Relaxed structures from a DFT study of interstitial O near the interface of amorphous HfO2 on amorphous In3GaZn2O8

They can include metastable forms and reference structures, such as a clean host or a free molecule. Learned potentials proposed many of the starting structures, and made any amorphous part.

A periodic cell (Ga20Hf80In60O321Zn40, charge -1, net moment 1 μB), relaxed in HSE06:
521
Lattice="11 11 0 -11 11 0 0 0 26.6804" pbc="T T T"
O -5.756 14.346 0.018
In -9.203 9.234 0.184
O 4.321 5.82 0.336
In 1.755 9.196 0.293
O 4.357 16.768 0.316
O -5.94 10.992 0.498
O 4.162 11.222 0.572
O -7.468 8.287 0.707
O 3.571 8.343 0.722
Ga 0.783 15.138 0.749
Ga 0.833 4.035 0.764
O -0.465 5.383 0.943
O -0.581 16.451 0.903
In -1.386 1.737 0.96
In -1.389 12.905 0.953
Zn -5.957 12.79 1.114
Zn 4.921 12.905 1.132
O 0.43 18.776 1.087
O 0.431 7.803 1.162
O 6.733 9.839 1.301
O -3.962 5.292 1.44
Zn -4.05 7.381 1.387
O -3.988 16.423 1.411
Zn 6.836 7.537 1.498
O -3.536 9.694 1.463
O -2.112 7.36 1.56
O -2.184 18.489 1.608
In -1.338 9.419 1.782
O -10.129 10.181 1.843
In -1.075 20.289 1.843
O 0.594 2.542 1.939
O 0.789 10.274 1.865
In -9.046 11.927 1.907
O 1.908 16.131 1.934
O 1.946 5.051 1.956
In -6.046 9.521 1.958
In 4.714 9.702 2.046
O 0.503 13.706 1.959
Zn -5.232 15.102 2.033
In 3.683 6.57 2.11
In 3.686 17.565 2.077
Zn -3.736 11.452 2.279
In -2.09 5.254 2.364
Ga 0.736 6.428 2.409
O 9.273 11.19 2.42
In 1.738 12.051 2.45
In -2.169 16.352 2.365
Ga 0.752 17.521 2.443
O -1.714 11.44 2.477
O -7.445 13.146 2.452
O -4.583 13.276 2.484
O 3.403 13.275 2.514
Zn 5.874 15.185 2.455
O -1.886 3.142 2.711
O -5.567 7.632 2.738
O 6.086 13.318 2.716
Zn 7.397 10.821 2.812
O -1.917 14.29 2.794
O 5.35 7.699 2.868
O -7.773 10.421 2.929
O 3.067 10.492 3.174
Zn 2.986 3.829 3.258
O 4.608 4.997 3.34
O 2.131 7.342 3.256
Zn 2.957 14.96 3.307
O 2.179 18.365 3.279
O 4.561 16.127 3.469
O -5.175 10.725 3.563
O -0.504 16.948 3.644
O -0.527 6.029 3.66
In 1.536 9.206 3.751
In -9.273 9.283 3.773
O 5.692 10.716 3.757
O -0.713 9.154 3.885
Zn -6.732 11.877 3.862
Zn 4.419 12.181 3.865
Zn 7.649 13.434 3.871
Zn -3.34 13.505 3.95
O -0.355 19.979 3.905
In -0.05 3.149 4.018
In -0.086 14.569 3.999
O 8.108 9.205 4.106
O -3.118 5.648 4.225
O 0.573 1.118 4.335
O 0.626 12.396 4.316
O -3.096 16.773 4.283
In -1.075 11.171 4.528
In 9.851 10.856 4.592
O 1.79 3.913 4.741
In 5.611 6.441 4.653
In -5.239 6.618 4.663
In -1.772 7.424 4.653
In -1.801 18.492 4.656
O 1.792 15.067 4.809
O -3.72 8.13 4.871
O -2.995 11.729 4.946
O 8.058 11.815 4.886
In -4.342 9.972 5.345
In 6.56 9.808 5.455
O -7.561 12.273 5.511
O 3.454 12.387 5.51
O -1.22 3.683 5.621
O 6.964 7.785 5.646
O 7.005 14.145 5.647
O 3.728 6.813 5.713
O -3.937 14.126 5.687
O -1.227 14.769 5.684
O 3.829 17.949 5.716
Ga -2.927 4.668 5.825
O 1.802 9.176 5.796
O -9.08 9.361 5.851
Ga -2.945 15.714 5.866
In 2.512 5.157 6.237
In -9.511 11.996 6.259
In 1.52 12.251 6.268
In 2.59 16.318 6.257
O -4.694 5.554 6.35
O -6.211 9.72 6.388
O 4.662 9.673 6.439
O -4.773 16.431 6.37
O -1.139 7.943 6.55
O -0.319 11.078 6.516
Ga 3.309 8.392 6.569
Ga -7.598 8.489 6.611
O 10.597 10.932 6.576
O -1.105 18.912 6.554
Ga -6.752 11.414 6.932
Ga 4.208 11.41 6.89
In -3.372 12.466 6.948
In 7.606 12.473 6.858
Zn -5.529 14.573 6.903
Zn 5.484 14.613 6.863
Zn 0.277 9.187 6.988
Zn 0.338 20.109 7.016
O -3.515 10.397 7.219
O 7.452 10.42 7.22
O -2.206 5.3 7.436
O -5.433 12.577 7.403
O 5.546 12.564 7.378
O 3.769 4.188 7.517
O 0.965 5.466 7.513
O 3.819 15.276 7.502
O -2.269 16.337 7.501
O 1.003 16.552 7.517
In -0.472 3.922 7.658
In -0.457 15.023 7.691
O 0.807 2.188 7.9
Ga -1.862 7.028 7.928
O -8.262 11.283 7.947
O 2.69 11.332 7.909
O 0.831 13.312 7.94
Ga -1.899 18.077 7.944
O -1.97 2.292 8.069
O -1.924 13.326 8.082
Zn -4.632 6.053 8.172
Zn -4.634 17.051 8.168
O 2.814 8.075 8.322
O 2.857 19.095 8.326
In 10.248 11.542 8.574
In -0.705 11.588 8.569
O -3.466 7.556 8.74
O 7.497 7.583 8.756
O -4.691 15.075 8.83
O 6.325 15.076 8.805
O 0.464 9.769 8.873
O 0.48 20.742 8.899
Zn 1.441 6.697 8.987
Zn 1.456 17.725 9.028
In -3.963 9.665 9.087
In 7.008 9.703 9.098
O -0.612 7.011 9.285
Zn -8.887 12.918 9.341
O -0.631 18.027 9.293
Zn -5.574 12.332 9.428
Zn 5.405 12.327 9.38
Zn 2.119 12.95 9.371
In 4.283 4.455 9.55
In 2.614 9.809 9.512
In 4.306 15.468 9.546
In -8.394 9.79 9.555
O -5.969 10.398 9.582
O 4.975 10.4 9.589
O -1.966 10.045 9.748
O 9.023 10.029 9.75
O -3.708 12.27 9.741
In -3.004 3.329 9.754
O -0.997 4.217 9.788
O -5.73 6.412 9.834
O 5.248 6.41 9.819
O 7.259 12.226 9.768
In -2.994 14.368 9.761
O -0.98 15.245 9.804
O -7.03 13.441 9.893
O 3.981 13.463 9.895
O 2.64 5.642 10.252
Ga -0.507 8.792 10.266
O 2.664 16.645 10.264
Ga -0.515 19.789 10.277
O -0.6 1.187 10.52
O -0.576 12.205 10.519
O 1.289 8.009 10.728
O 2.308 11.453 10.742
O 1.298 18.994 10.739
Ga -1.217 5.89 10.774
O -8.702 11.447 10.758
Ga -1.221 16.909 10.788
In -4 7.048 10.985
In 6.98 7.063 10.976
In 3.748 7.191 11.089
In 3.776 18.179 11.13
O 1.631 2.96 11.176
O -3.006 5.259 11.172
O -4.359 9.062 11.162
O 6.618 9.081 11.158
O 1.643 13.967 11.194
O -3.014 16.274 11.166
O -1.846 7.652 11.33
In -2.475 11.587 11.255
In 8.509 11.571 11.275
O -1.86 18.66 11.342
O -7.434 9.144 11.534
O 3.541 9.144 11.547
Ga -5.836 10.125 11.54
Ga 5.135 10.131 11.549
In -0.405 3.02 11.575
In -0.394 14.032 11.59
O -2.5 2.698 11.778
Zn -10.265 11.378 11.849
Zn 0.752 11.377 11.847
O -2.485 13.711 11.777
In -7.454 12.911 11.923
In 3.56 12.92 11.928
O 4.027 4.057 12.109
In 2.017 4.775 12.108
O -0.211 9.687 12.094
O 4.038 15.059 12.131
In 2.031 15.782 12.119
O -0.209 20.677 12.097
O -0.143 5.22 12.166
O -5.585 11.878 12.227
O 5.41 11.88 12.245
O -0.134 16.236 12.172
O 5.372 6.752 12.529
O -5.599 6.745 12.55
In 1.31 8.314 12.79
In 1.31 19.312 12.8
Zn -2.957 4.209 12.912
Zn -2.966 15.219 12.904
O -2.944 10.699 13.024
O 8.054 10.686 13.046
In -1.888 8.791 13.084
In -1.891 19.787 13.098
O -0.183 1.513 13.161
O 2.568 6.578 13.186
O -0.173 12.511 13.156
O 2.598 17.592 13.179
Ga 4.956 5.099 13.262
Ga 4.973 16.094 13.284
O -8.385 12.009 13.572
O 2.615 12.003 13.563
O -5.799 9.851 13.668
O 5.194 9.85 13.673
O -4.622 15.101 13.79
O 6.392 15.098 13.816
O -0.315 7.486 13.867
O -0.313 18.491 13.874
O 1.225 3.926 13.953
Zn -5.131 8.046 13.986
Zn 5.855 8.04 13.97
O 1.228 14.929 13.955
O 7.713 7.725 14.094
O -3.271 7.757 14.124
Hf -4.636 11.407 14.21
Hf 6.353 11.411 14.22
Zn -7.625 10.372 14.333
Zn 3.367 10.363 14.332
O -1.805 4.596 14.425
Hf -0.03 5.577 14.374
O -1.808 15.596 14.412
Hf -0.03 16.578 14.375
Hf 1.188 2.03 14.688
O -8.764 8.772 14.654
O 2.227 8.766 14.654
Zn -1.206 11.727 14.695
Zn 9.786 11.736 14.709
Hf 1.194 13.027 14.686
O 4.312 5.297 15.004
O 4.324 16.306 15.021
O -5.784 12.918 15.092
O 5.217 12.93 15.11
Hf 3.124 6.99 15.34
Hf 3.14 18.002 15.349
O -10.507 10.954 15.396
O 0.495 10.95 15.396
O -2.915 11.441 15.392
O 8.072 11.46 15.401
Zn -2.702 6.73 15.591
Zn -2.714 17.712 15.57
O -0.559 2.443 15.672
O -6.1 7.981 15.684
O 4.886 7.97 15.669
O -0.554 13.438 15.653
O 1.482 5.904 15.826
Hf -5.18 14.895 15.763
Hf 5.828 14.901 15.789
O 1.488 16.921 15.812
O -5.127 10.756 16.18
O 5.855 10.759 16.181
O -8.538 13.374 16.233
O 2.469 13.377 16.23
O -0.992 16.952 16.247
O -0.987 5.951 16.261
O -7.873 10.716 16.292
O 3.119 10.719 16.288
Hf -1.74 3.873 16.447
O -4.034 5.45 16.399
O -3.512 13.807 16.371
O 7.489 13.814 16.406
Hf -1.741 14.86 16.425
O -4.055 16.449 16.381
Hf -9.623 9.739 16.676
Hf 1.375 9.738 16.682
Hf -6.645 12.205 16.845
Hf 4.341 12.21 16.852
O -3.343 7.936 17.095
O 7.645 7.944 17.053
Hf -5.172 8.938 17.214
Hf 5.812 8.929 17.193
O 2.478 7.827 17.258
Hf -3.2 11.921 17.315
Hf 7.794 11.923 17.328
O -6.331 14.384 17.334
O 2.491 18.833 17.259
O -0.2 8.29 17.403
O 4.657 14.398 17.352
O -0.199 19.297 17.377
O 0.145 4.112 17.608
O 0.158 15.124 17.579
Hf 0.654 17.423 17.639
Hf 0.656 6.418 17.651
O -1.522 10.681 17.691
O 9.482 10.692 17.674
Hf 2.024 3.313 17.914
Hf 2.037 14.325 17.909
O -2.355 4.659 18.233
O -1.734 13.091 18.212
O -2.356 15.661 18.198
O -1.746 2.08 18.261
O -5.04 12.266 18.307
O 5.948 12.275 18.326
Hf -3.919 17.018 18.344
Hf -1.957 19.812 18.338
Hf -3.907 6.024 18.366
O -5.681 7.391 18.433
O 5.316 7.386 18.427
Hf -1.943 8.806 18.383
O -6.481 9.901 18.537
O 4.5 9.894 18.516
O -3.762 10.026 18.544
O 7.225 10.029 18.508
O -9.699 10.666 18.479
O 1.298 10.688 18.471
O 2.197 5.183 18.708
O -7.622 12.885 18.678
O 3.366 12.887 18.681
O 2.198 16.196 18.707
O 0.913 2.128 19.126
O 0.903 13.156 19.121
Hf -0.5 0.567 19.235
Hf -0.495 11.576 19.226
O -4.999 15.783 19.32
O 5.978 15.816 19.334
Hf -0.938 3.675 19.448
Hf -7.36 8.155 19.392
Hf 3.637 8.152 19.407
Hf -5.744 13.973 19.433
Hf -0.933 14.695 19.407
O -0.296 5.881 19.515
O -2.644 7.182 19.529
Hf 5.247 14 19.459
O -0.302 16.902 19.483
O -2.642 18.186 19.471
O 1.526 18.734 19.745
O 1.533 7.727 19.766
O -0.96 9.479 20.037
Hf 5.894 10.712 20.014
O -0.989 20.491 20.012
Hf -5.049 10.692 20.072
Hf -8.475 11.666 20.086
Hf 2.503 11.692 20.109
O -4.158 13.387 20.492
O 6.835 13.459 20.517
Hf 1.556 5.784 20.637
Hf 1.547 16.8 20.63
O -1.143 1.935 20.717
O 3.652 6.559 20.664
O -8.257 9.71 20.746
O -6.461 12.018 20.719
O 4.522 12.056 20.727
O -1.176 12.96 20.672
O -2.277 15.503 20.707
O 3.65 17.582 20.67
O -2.267 4.486 20.753
O 2.736 9.728 20.752
O -5.899 9.027 20.906
O 5.096 9.031 20.886
O 0.512 3.985 21.027
O -10.336 11.182 20.999
O 0.647 11.201 20.995
O 0.48 15.039 21.008
O -6.669 14.66 21.146
Hf -1.683 17.345 21.12
Hf -1.666 6.33 21.156
Hf 0.747 9.085 21.227
O 4.308 14.699 21.163
Hf 0.726 20.077 21.192
O 7.334 10.67 21.343
O -3.631 10.603 21.442
O -8.664 12.907 21.721
O 2.288 12.956 21.717
O 0.143 6.964 21.899
O 0.124 17.992 21.868
Hf -3.496 14.464 21.961
Hf 7.491 14.482 22.023
O -2.962 18.619 22.03
Hf 0.359 2.14 22.075
O -2.852 7.627 22.143
Hf 0.284 13.191 22.063
Hf 4.406 5.455 22.23
Hf 4.419 16.501 22.238
O -4.572 16.173 22.344
O -4.563 5.221 22.398
O 2.283 5.583 22.521
O 2.275 16.646 22.531
Hf -7.073 9.127 22.588
Hf 3.968 9.1 22.606
Hf 8.257 9.532 22.58
Hf -2.652 9.546 22.725
Hf -6.801 13.131 22.654
Hf 4.135 13.162 22.664
O 2.042 8.502 22.829
O 1.984 19.561 22.817
O -0.738 20.408 22.793
O -0.632 9.417 22.872
O -2.151 16.414 23.039
O -2.114 5.335 23.095
O -6.752 11.015 23.112
O 4.156 11.042 23.09
O 4.957 7.312 23.203
O -4.757 13.324 23.247
O -2.06 13.649 23.233
O -2.134 2.595 23.308
O -6.18 7.379 23.281
O 6.167 13.332 23.261
O 0.426 11.838 23.645
O -6.927 15.005 23.644
O 4.054 15.068 23.65
O 0.619 0.662 23.727
Hf -3.8 17.615 23.723
O 0.431 3.214 23.817
Hf -3.669 6.591 23.817
Hf 1.36 6.808 23.835
O 0.427 14.368 23.784
Hf 1.372 17.875 23.817
O 7.303 8.682 24.153
O 8.583 10.905 24.208
O -3.621 8.65 24.285
O -2.263 10.904 24.31
Hf -1.308 15.278 24.517
Hf -1.273 4.165 24.572
Hf -3.376 12.667 24.644
O -7.722 12.816 24.572
O 3.163 12.882 24.589
Hf 7.495 12.687 24.712
Hf -0.509 21.267 24.692
O 3.962 9.116 24.754
O -7.252 9.189 24.848
Hf -0.234 10.262 24.777
O -0.015 5.803 24.939
O -4.799 11.18 24.923
O -0.071 16.964 24.896
O -5.185 5.825 25.008
O 2.882 6.261 24.993
O -5.263 16.706 24.959
O 2.827 17.319 25.049
O 6.03 11.202 25.145
O 0.576 8.316 25.242
Hf -6.816 11.097 25.243
Hf 3.944 11.083 25.212
Hf 1.083 12.999 25.196
O 0.582 19.532 25.231
Hf 1.207 1.881 25.268
O -2.981 14.506 25.432
O -2.592 17.236 25.432
O -2.98 3.498 25.496
O -2.529 6.267 25.487
O 1.879 10.726 25.543
Hf 3.879 4.354 25.614
Hf -6.46 7.386 25.586
Hf 4.57 7.365 25.595
Hf 3.82 15.323 25.616
Hf 7.301 9.849 26.002
Hf -3.603 9.906 26.064
O -0.101 0.548 26.201
O -0.394 3.081 26.229
O -0.236 11.761 26.213
O -0.434 14.253 26.185
O 2.177 3.507 26.277
Zn -4.263 4.663 26.324
O -1.578 9.2 26.256
O 2.131 14.524 26.305
Zn -4.088 15.837 26.262
Hf -0.999 18.119 26.341
O -1.705 20.175 26.265
Hf -0.908 7.092 26.357
O 6.259 8.077 26.365
O 5.252 14.207 26.436
O -4.902 8.32 26.534
O -8.568 11.311 26.473
O 8.024 11.928 26.563
O -3.068 12.004 26.64
